Computed values

Formula  Case  Method  Remark  Barrier to permeation (highest point of the easiest path through the glass, relative to the free gas) [eV]  Barrier to diffusion (highest point of the easiest path through the glass, relative to the lowest site) [eV]
vitreous GeO2  one He atom, at one cell's bottleneck, in a ring of 7 Ge and 7 O atoms, centred 1.95 Å from the nearest atom of the undisturbed glass, closest contact He to O 2.32 Å  r2SCAN on r2SCAN+rVV10 geometries  not checked against measurements; a learned potential made the glass  0.47  0.45
vitreous GeS2  one CO2 molecule, single-cell bottleneck, center-to-nearest-atom distance 2.67 Å in the pristine glass, closest approach 2.88 Å between C and S  r2SCAN on r2SCAN+rVV10 geometries  not checked against measurements; a learned potential made the glass  0.60  0.58